Q: What does r2SCAN+rVV10 give for Lu-doped wurtzite Al0.83Sc0.17N with Lu on 4.17% of cation sites (stress-free, one quasi-random Al38Sc8Lu2N48 cell, lowest unconstrained path found for polarization reversal in 48 formula units)?
A: The volume per cation at the transition state is 22.65 Å^3, the transition-state c/a ratio is 1.565 and the calculated bandgap (at the transition state) is 3.59 eV.

Q: What does r2SCAN+rVV10 give for w-GaN with 18.8% Hf and 6.25% compensating vacancies on the cation sublattice (stress-free, one quasi-random Ga36Hf9N48 cell, uniform polarization reversal through the layered hexagonal structure)?
A: The volume per cation at the transition state is 23.07 Å^3, the transition-state c/a ratio is 1.373 and the calculated bandgap (at the transition state) is 1.89 eV.

Q: What does r2SCAN+rVV10 give for antipolar HfO2 (orthorhombic, Pbca, No. 61) with cation-site occupancies of 3.12% Al and 3.12% Gd and a compensating O-site vacancy fraction of 1.56% (stress-free, one quasi-random Hf30AlGdO63 cell)?
A: The V/N_cation is 32.99 Å^3.

Task: estimate the r2SCAN+rVV10 result for antipolar orthorhombic (Pbca) HfO2 doped with 3.12 cat.% Sr, charge-compensated by oxygen vacancies on 1.56% of the O sites (clamped to the polar phase's (111) plane at 0% biaxial strain, in its own lowest orientation, one quasi-random Hf31SrO63 cell).
Answer: V/N_cation 33.31 Å^3 and mean in-plane stress (tensile positive) 1.0 GPa